Simulation summary

| crystal | space group | theory | calculated smallest direct band-gap energy E<sub>g</sub>,dir [eV] | calculated E<sub>gap</sub> with SO coupling [eV] | calculated smallest same-k valence-to-conduction gap with SOC [eV] |
|---|---|---|---|---|---|
| LiV<sub>3</sub>Co<sub>4</sub>Sb<sub>4</sub> | I-42m | HSE06 | 1.68 | 1.22 | 1.65 |